Computed values

Within r2SCAN, Ni4ZnGa [#12] is found to have a Ga 4p electron count per atom (filled states) of 2.6 and an occupied Ga 4p band centre relative to EF of -4.48 eV.
Tm2Ru3Ge5 [#72] was studied in r2SCAN, where its mean imaginary part of the interband dielectric function from 800 to 2500 nm equals 23.